R-3c IrF3(01-12) on R-3m B6O(01-12) by r2SCAN+rVV10 with HSE06 band edges → ΔEv (IrF3 relative to B6O) -0.52 eV, ΔEc (IrF3 relative to B6O) -0.09 eV
LiRhO2(0001) [R-3m]/Si3Ge(210) [P-4m2] [diamond structure (310)] interface by r2SCAN+rVV10 → ideal work of separation (W_sep) 0.96 J m-2, smallest cross-interface atomic separation 1.73 Å, dipole potential step across the interface -2.93 eV
SrSn(111) [Cmcm]/CdZnTe2(100) [P-4m2] [zincblende (110)] contact by r2SCAN+rVV10 with HSE06 band edges (remark: this method failed a lab check: a barrier's change between two metals on one substrate) → barrier height ΦBn 0.97 eV, barrier height ΦBp 0.56 eV
YGa6/AlN(10-10) by r2SCAN → interfacial energy γ 1.57 J m-2
Os/AlP(001) by r2SCAN → interfacial energy γ 1.87 J m-2
MgSe(100) [Fm-3m]/ZnSnSb2(100) [I-42d] interface by r2SCAN+rVV10 → ideal work of separation (W_sep) 0.21 J m-2, smallest cross-interface atomic separation 2.66 Å, dipole potential step across the interface -0.41 eV
CsH(100) [Fm-3m]/Ca3SnO(100) [Pm-3m] interface by r2SCAN+rVV10 → ideal work of separation (W_sep) 0.63 J m-2, smallest cross-interface atomic separation 2.30 Å, dipole potential step across the interface -1.79 eV
HfSe2(0001) [P-3m1]/PbTi3O7(001) [P21/m] interface by r2SCAN+rVV10 → ideal work of separation (W_sep) 0.41 J m-2, smallest cross-interface atomic separation 2.95 Å, dipole potential step across the interface -0.82 eV
V3Ge/GaP(100) by r2SCAN with HSE06 band edges (remark: this method failed its lab check) → barrier height ΦBn 1.33 eV, barrier height ΦBp 0.91 eV
O in place of As at the interface of In0.5Al0.5As on In0.5Ga0.5As(001), 1.44×10¹⁴ per cm² by HSE06 → energy at the As site in bulk In0.5Ga0.5As relative to the main interface site 1.02 eV, E_rel (As site, In0.5Al0.5As atomic layer 2, main interface site = 0) 0.00 eV, energy at the As site in bulk In0.5Al0.5As relative to the main interface site 0.01 eV
LaSb5O12(10-14) [R-3m] on top of GeTe(11-20) [R3m] by r2SCAN+rVV10 with HSE06 band edges → ΔEv (LaSb5O12 relative to GeTe) -3.55 eV, ΔEc (LaSb5O12 relative to GeTe) 0.45 eV
YGe3(001) [Cmcm]/SrF2(111) [Fm-3m] contact by r2SCAN+rVV10 with HSE06 band edges (remark: this method failed a lab check: a barrier's change between two metals on one substrate) → barrier height ΦBn 3.14 eV, barrier height ΦBp 5.93 eV